[r²SCAN+D4] Rb2Ca2SbBi in P4mm: mean atomic volume = 42 Å^3/atom
[GGA-PBEsol] InZnSc in F-43m, cubic: calculated band gap E_g = 0.0 eV